Within HSE06+D3(BJ), PtNO2F6 (space group Cmmm) (-1.6% uniaxial strain along [010]) is found to have a magnetic moment of 0.1 μB per atom.
Within mBEEF, Ag2CoSiTe4 (space group I-42m) (+2.4% biaxial strain in the (001) plane) is found to have a magnetic moment of 0.4 μB per atom.
MgMn3SeTe3 (space group Amm2) was studied in r²SCAN (remark: not the ground state), where its magnetic moment equals 1.9 μB per atom.
ZrVS2Se2 (space group P-3m1) (-1% biaxial strain in the (0001) plane) was studied in rev-vdW-DF2, where its magnetic moment equals 0.2 μB per atom.